{"compound": "CuRuTiHf", "space_group": "P4mm", "system": "(1 1 0) surface plane, slab thickness = 4.4 Å", "method": "PBEsol", "density of states within about 0.2 eV of the Fermi level [states/eV per atom]": 0.848}
{"compound": "C49 ZrSi2", "system": "(0 0 1) surface plane, slab thickness = 9.2 Å", "method": "LDA", "density of states within about 0.2 eV of the Fermi level [states/eV per atom]": 0.384}
{"compound": "GaTi2", "space_group": "P63/mmc", "method": "PBEsol", "density of states within about 0.2 eV of the Fermi level [states/eV per atom]": 1.154}
{"compound": "CoMoTa2", "space_group": "Fm-3m", "system": "(1 1 0) surface plane, slab thickness = 6.7 Å", "method": "PBE", "density of states within about 0.2 eV of the Fermi level [states/eV per atom]": 1.003, "spin polarisation near the Fermi level [%]": -0.89, "largest spin moment on one atom [μB]": 1.113}
{"compound": "NbTaHfC3", "space_group": "Imm2", "method": "rev-vdW-DF2", "density of states within about 0.2 eV of the Fermi level [states/eV per atom]": 0.290}
{"compound": "InYN2", "space_group": "P4/mmm", "system": "(1 1 0) surface plane, slab thickness = 9.5 Å", "method": "r²SCAN", "remark": "doubtful", "density of states within about 0.2 eV of the Fermi level [states/eV per atom]": 0.038}
{"compound": "BiLa4Sb", "space_group": "I4mm", "system": "(1 0 0) surface plane, slab thickness = 7.0 Å", "method": "PBE", "density of states within about 0.2 eV of the Fermi level [states/eV per atom]": 1.575}
{"compound": "AlNiRuTi", "space_group": "P4mm", "system": "(1 1 0) surface plane, slab thickness = 6.5 Å", "method": "LDA", "density of states within about 0.2 eV of the Fermi level [states/eV per atom]": 0.508}